Simulation summary

| compound | space group | theory | energy of formation [eV/atom] |
|---|---|---|---|
| Zr<sub>4</sub>Ti<sub>4</sub>CuAg<sub>3</sub> | I4mm | HSE | 0.0 |